We ran r2SCAN molecular dynamics on one impact of a neutral 25 eV He atom on rearranged NH₂/NH-functionalized a-Si₃N₄ surface (along the surface normal, aiming point 0.1 Å from the uppermost Si atom, trajectory missing H 0.7 Å above the top by 0.60 Å and N at the top by 0.66 Å, 0 K slab, depth d > 0 below the host's highest atom, d < 0 above it) (remark: one trajectory, not a mean; a learned potential made the glass) and found that its depth of the incident particle at 0.4 fs is -3.45 Å, its depth of the incident particle at 2.2 fs is -2.80 Å, its depth of the incident particle at 4.1 fs is -2.15 Å, its depth of the incident particle at 6 fs is -1.51 Å, its depth of the incident particle at 8.2 fs is -0.88 Å and its depth of the incident particle at 8.8 fs is -0.76 Å.